Simulation summary

wurtzite AlN in P63mc, Li on Al's site next to Ti on Al's site, charge 0, spin 1/2, about Cs symmetry, nucleus: N with 3 Al at 1.82 to 1.84 Å and 1 Li at 1.94 Å, 3.33 Å from the atom with the most spin, mean of 2 alike by DD-PBE0 on HSE06 geometries (remark: the sign means little, as η is near 1) → ¹⁴N quadrupole coupling constant e²qQ/h -0.53 MHz